| Crystal | Symmetry | Case | Theory | Result |
|---|---|---|---|---|
| Ag2HfP2 | C2/m | - | vdW-DF3-opt2 | computed band gap Eg 0.00 eV |
| Y6Rh5Pd | Cmmm | - | HISS | density of electronic states g(E) within roughly 0.4 eV on either side of the Fermi level 0.394 states/eV per atom |
| GaAl5N5P | Cm | neutral Al vacancy (site 2 of 5), 36-atom cell | DFT-r2SCAN | computed max. energy gap near EF 1.530 eV; computed E_gap (HOMO-LUMO) 0.000 eV |
| ZrAg2 | I4/mmm | - | TM | density of electronic states g(E) within roughly 0.2 eV on either side of the Fermi level 0.556 states/eV per atom; Fermi velocity averaged over the Fermi surface 2.365 10⁵ m/s |
| HfZr6N7 | I4/mmm | C substituting for N (site 1 of 4), 7.14% C | DFT-r2SCAN | density of electronic states g(E) within roughly 0.4 eV on either side of the Fermi level 0.303 states/eV per atom |
| CaMgC3 | Pmn21 | - | DFT-HSE06 | crystal density 2.283 g/cm3; mean nearest-neighbour distance 1.707 Å; cell length a 3.952 Å; unit cell dimension b 5.729 Å; c-axis lattice parameter 6.452 Å; mean separation ⟨d⟩ between magnesium and its 5 closest neighbors 2.420 Å |
| WMo2Cr | P4mm | (110)-oriented surface, 8.7 Å film | DFT-r2SCAN | mean nearest-neighbour distance 2.551 Å; height difference between the highest and lowest nuclei in the film 6.572 Å; shortest interatomic distance 2.456 Å |
| Ca2Ag4Al5 | Fmmm | neutral interstitial Ca, 33-atom cell, from the pure elements | DFT-PBEsol | E_f 0.48 eV |
| ordered ZrW0.5Mo1.5 | R-3m | - | rSCAN | density of electronic states g(E) within roughly 0.4 eV on either side of the Fermi level 0.549 states/eV per atom |
| Hf2Si | P-62m | (10-10)-oriented surface, 6.3 Å film | v2-sregTM | density of electronic states g(E) within roughly 0.2 eV on either side of the Fermi level 1.278 states/eV per atom |
| TaPd3 | Pmmn | (100) surface, 4.5 Å film | DFT-HSE06 | density of electronic states g(E) within roughly 0.2 eV on either side of the Fermi level 0.458 states/eV per atom |
| Zn2AlNO2 | Cmc2_1 | Ga at the Al position, 1 in 6 | DFT-r2SCAN | cell length a 9.485 Å; unit cell dimension b 5.541 Å; c-axis lattice parameter 5.180 Å; ⟨dNN⟩ (dopant site, 4-fold coordination) 1.895 Å; per-atom volume change ΔV/V0 0.636 % |